DFT results

## hexagonal Y$_2$AgAuTe [P$\bar{6}$m2, hexagonal], at 6 GPa
MACE-MPA-0 (machine-learned potential) results
remark: without LO-TO splitting
highest phonon wavenumber at q = 0 (without LO–TO splitting): 202 cm⁻¹

## tetragonal ordered Mg$_{0.2}$Zn$_{0.8}$S$_{0.2}$Te$_{0.8}$ [I$\bar{4}$, tetragonal]
MACE-MPA-0 (machine-learned potential) results
remark: without LO-TO splitting
highest phonon wavenumber at q = 0 (without LO–TO splitting): 256 cm⁻¹

## triclinic Cd$_2$Mg$_3$ZnO$_6$ [P1, triclinic]
MACE-MPA-0 (machine-learned potential) results
remark: without LO-TO splitting
highest phonon wavenumber at q = 0 (without LO–TO splitting): 504 cm⁻¹

## rhombohedral BeCdZn$_2$Se$_4$ [R3m, rhombohedral]
PBEsol results
remark: without LO-TO splitting
highest phonon wavenumber at q = 0 (without LO–TO splitting): 523 cm⁻¹

## monoclinic GaY$_2$BP$_4$ [Pm, monoclinic], on the lattice of GaIn2BP4
PET-OMat-S (machine-learned potential) results
remark: without LO-TO splitting
highest phonon wavenumber at q = 0 (without LO–TO splitting): 624 cm⁻¹

## C40 TaSi2 [P6422]
SevenNet-0 (machine-learned potential) results
remark: without LO-TO splitting
highest phonon wavenumber at q = 0 (without LO–TO splitting): 369 cm⁻¹

## chalcopyrite AgAlSe2 [I-42d], -1% uniaxial strain along [100]
r²SCAN results
remark: without LO-TO splitting
highest phonon wavenumber at q = 0 (without LO–TO splitting): 360 cm⁻¹

## CsRb2ReO4 [I-4]
PBEsol results
remark: without LO-TO splitting
highest phonon wavenumber at q = 0 (without LO–TO splitting): 846 cm⁻¹